First-principles data

## polar Pca2₁ phase of Hf0.5Zr0.5O2 with 12.5 cat.% Ce, (111) film, in-plane biaxial strain 0%, a single quasi-random Hf14Zr14Ce4O64 configuration
HSE06 on r2SCAN+rVV10 geometries results
remark: not checked against measurements
computed band gap (counting any defect levels): 3.9 eV

## α-PbO2-structured TiO2 with 2 Ti replaced by Ga and 2 O replaced by Cl in a cell of 8 formula units, most stable configuration found, fully relaxed cell, P1 symmetry
HSE06 on r2SCAN+rVV10 geometries results
remark: not checked against measurements; the α-PbO2-type cell is partly reconstructed; the α-PbO2-type cell's phonons weren't tested
computed band gap: 3.9 eV

## wurtzite GaN with Mg on 2.08% of the cation sites and O on 2.08% of the anion sites, stress-free, one quasi-random Ga47MgN47O cell, uniform polarization reversal through the layered hexagonal structure
HSE06 on r2SCAN+rVV10 geometries results
computed band gap (at the transition state): 2.7 eV

## ZrO2:Ca (Pca2₁, 3.12% cation-site substitution, 1.56% of O sites vacant for charge balance), epitaxially strained to the (001) plane of the polar phase at +2% biaxial strain, in its own lowest-energy orientation, single Zr31CaO63 SQS
HSE06 on r2SCAN+rVV10 geometries results
remark: not checked against measurements
computed band gap (counting any defect levels): 5.0 eV

## monoclinic (P21/c) HfO2 with uncompensated vacancies on 1.56% of the O sites, clamped to the polar phase's (001) plane at +2% biaxial strain, in its own lowest orientation, Hf32O63 cell
HSE06 on r2SCAN+rVV10 geometries results
remark: not checked against measurements
computed band gap (counting any defect levels): 2.7 eV

## Ba3Hf2O7 in the Ruddlesden-Popper structure, (001)-oriented film under +2% biaxial strain, space group I4/mmm
DD-PBE0 on r2SCAN+rVV10 geometries results
remark: not checked against measurements; functionals give different space groups
computed band gap: 5.5 eV

## 180° domain wall on the (10-10) plane in wurtzite ZnO, IDB* (zigzag) inversion domain wall, biaxial strain +3% normal to the polar axis
r2SCAN+rVV10 results
remark: not checked against measurements; small changes of the gap are unreliable
computed band gap (of a single domain, on the supercell's k-mesh): 1.2 eV
computed band gap (with the walls, on the supercell's k-mesh): 1.2 eV
valence band edge relative to a single domain's: 0.02 eV
conduction band edge relative to a single domain's: 0.01 eV

## SrTiO3 (perovskite, 4 f.u. cell, 1 Mg in place of Sr), stress-free, space group Pm
DD-PBE0 on r2SCAN+rVV10 geometries results
remark: not checked against measurements
computed band gap: 4.0 eV

## AlN in the flat-layer P6_3/mmc-type hexagonal structure (planarity imposed), with Ca on 4.17% and Hf on 4.17% of cation sites, fully relaxed, single Al44Ca2Hf2N48 SQS
HSE06 on r2SCAN+rVV10 geometries results
remark: this method missed its lab check
computed band gap (counting any defect levels): 4.1 eV

## polar orthorhombic (Pca21) Hf0.5Zr0.5O2 with Y on 12.5% of the cation sites and compensating vacancies on 3.12% of the O sites, (001) film at -2% biaxial strain, one quasi-random Hf14Zr14Y4O62 cell
HSE06 on r2SCAN+rVV10 geometries results
remark: not checked against measurements
computed band gap (counting any defect levels): 5.4 eV

## bulk polar (Pca21) Hf0.5Zr0.5O2, ordered alloy, at +1% biaxial strain in its (111) plane
TASK on r2SCAN+rVV10 geometries results
remark: not checked against measurements
computed band gap: 5.3 eV

## praseodymium-doped tetragonal HfO2 (space group P42/nmc) with Pr on 6.25% of its cation sites and compensating vacancies on 1.56% of its O sites, fully relaxed, single Hf30Pr2O63 SQS
r²SCAN results
remark: not checked against measurements; the tetragonal cell is distorted, and is tetragonal only on average; 4f levels left out
computed band gap (counting any defect levels): 4.7 eV

## polar orthorhombic (Pca21) ZrO2 with Ca on 3.12% of the cation sites and Mo on 3.12% of the cation sites, fully relaxed, single Zr30CaMoO64 SQS
HSE06 on r2SCAN+rVV10 geometries results
remark: not checked against measurements
computed band gap (counting any defect levels): 3.1 eV

## polar orthorhombic (Pca21) Hf0.5Zr0.5O2 with Sc on 12.5% of the cation sites and Ta on 12.5% of the cation sites, fully relaxed, one Hf12Zr12Sc4Ta4O64 SQS, uniform shift-across (SA) switching path through Pbcm, O passing through the cation planes
HSE06 on r2SCAN+rVV10 geometries results
computed band gap (at the transition state): 5.0 eV

## anatase-phase TiO2 in which 1 Al and 1 V replace Ti atoms in a cell of 16 formula units, most stable configuration found, fully relaxed cell, P1 symmetry
HSE06 on r2SCAN+rVV10 geometries results
remark: not checked against measurements
computed band gap: 3.2 eV

## (Sc, Ta) co-doped rutile TiO2 with 1 Sc and 1 Ta on Ti sites in 8 formula units, minimum-energy configuration among those examined, no residual stress, sp. gr. Cm
HSE06 on r2SCAN+rVV10 geometries results
remark: not checked against measurements; functionals give different space groups
computed band gap: 3.6 eV

## zinc blende AlN co-doped with 33.3% Ca and 16.7% Ta on the cation sites, fully relaxed, single Al24Ca16Ta8N48 SQS
GGA-PBEsol results
remark: the same calculation in HSE06 missed its lab check
computed band gap (counting any defect levels): 1.0 eV

## perovskite BaZrO3, (111) film at 0% biaxial strain, space group C2/m
DD-PBE0 on r2SCAN+rVV10 geometries results
remark: not checked against measurements; its symmetry isn't settled
computed band gap: 5.1 eV

## tetragonal (P42/nmc) ZrO2 with Pb on 3.12% of the cation sites and compensating vacancies on 1.56% of the O sites, stress-free, one quasi-random Zr31PbO63 cell
GGA-PBEsol results
remark: not checked against measurements
computed band gap (counting any defect levels): 3.1 eV

## CaTiO3 (perovskite, 8 f.u. cell, 1 Zr in place of Ti), cell and ions fully relaxed at 0 GPa, P1
GGA-PBEsol results
remark: not checked against measurements
computed band gap: 2.6 eV

## wurtzite AlN with Mg on 25% of the cation sites and Ta on 12.5% of the cation sites, (0001) film at -1% biaxial strain, one quasi-random Al30Mg12Ta6N48 cell
HSE06 on r2SCAN+rVV10 geometries results
remark: this method missed its lab check
computed band gap (counting any defect levels): 2.7 eV

## 180° domain wall on the (11-20) plane in wurtzite BeO, IDB in the armchair configuration
HSE06 on r2SCAN+rVV10 geometries results
remark: not checked against measurements; small changes of the gap are unreliable
computed band gap (of a single domain, on the supercell's k-mesh): 9.7 eV
computed band gap (with the walls, on the supercell's k-mesh): 9.6 eV
valence band edge relative to a single domain's: 0.08 eV
conduction band edge relative to a single domain's: -0.02 eV

## wurtzite AlN with In on 16.7% of the cation sites, with the dopants confined to every second basal plane, stress-free, Al40In8N48 cell
DFT-LDA results
remark: the same calculation in HSE06 missed its lab check
computed band gap (counting any defect levels): 2.9 eV

## monoclinic (P21/c) Hf0.5Zr0.5O2 with La on 3.12% of the cation sites, Ga on 3.12% of the cation sites and compensating vacancies on 1.56% of the O sites, stress-free, one quasi-random Hf15Zr15LaGaO63 cell
GGA-PBEsol results
remark: not checked against measurements
computed band gap (counting any defect levels): 3.5 eV

## rock-salt MgO with 6 Be for Mg in 16 formula units, lowest arrangement found, stress-free, space group P1
DD-PBE0 on r2SCAN+rVV10 geometries results
remark: not checked against measurements; the rock-salt cell is probably only metastable; the rock-salt cell is far from its ideal form
computed band gap: 7.1 eV

## rutile TiO2 with 2 Al for Ti and 1 O vacancy in 8 formula units, lowest arrangement found, (101) film at 0% biaxial strain, space group Cm
DD-PBE0 on r2SCAN+rVV10 geometries results
remark: not checked against measurements
computed band gap: 3.8 eV

## monoclinic P21/c Hf0.5Zr0.5O2 with 6.25% cation-site Ga doping and 1.56% of O sites vacant for charge compensation, fully relaxed, single Hf15Zr15Ga2O63 SQS
HSE06 on r2SCAN+rVV10 geometries results
remark: not checked against measurements
computed band gap (counting any defect levels): 5.3 eV

## barium-doped tetragonal HfO2 (space group P42/nmc) with Ba on 9.38% of its cation sites and compensating vacancies on 4.69% of its O sites, fully relaxed, single Hf29Ba3O61 SQS
HSE06 on r2SCAN+rVV10 geometries results
remark: not checked against measurements; the tetragonal cell is distorted, and is tetragonal only on average
computed band gap (counting any defect levels): 5.8 eV

## AbA CaC AbA-stacked WSe2/MoSe2/WSe2 heterotrilayer, stacking sequence read from the bottom up, capital letters denote anions, lattice-matched by strain
HSE06 on r2SCAN+rVV10 geometries results
remark: not checked against measurements
computed band gap: 1.6 eV

## wurtzite GaN with Ca on 4.17% of the cation sites and Ta on 2.08% of the cation sites, stress-free, one quasi-random Ga45Ca2TaN48 cell, uniform polarization reversal through the layered hexagonal structure
HSE06 on r2SCAN+rVV10 geometries results
computed band gap (at the transition state): 2.6 eV

## wz-GaN with a cation-site Y concentration of 50%, unstressed, one Ga24Y24N48 SQS, +P to −P along the lowest unconstrained path located, 48 f.u. switched
HSE06 on r2SCAN+rVV10 geometries results
computed band gap (at the transition state): 2.7 eV

## tetragonal (P42/nmc) Hf0.5Zr0.5O2 with La on 12.5% of the cation sites, Ti on 6.25% of the cation sites and compensating vacancies on 3.12% of the O sites, stress-free, one quasi-random Hf13Zr13La4Ti2O62 cell
HSE06 on r2SCAN+rVV10 geometries results
remark: not checked against measurements; the tetragonal cell is distorted, and is tetragonal only on average
computed band gap (counting any defect levels): 4.9 eV